First-principles data

We ran WC on a (110) slab of cubic RuTeTi (F-43m, No. 216) (8.6 Å thick) (remark: doubtful: it includes the strain energy of another functional's geometry) and found that its γ_surf is 1.48 J/m².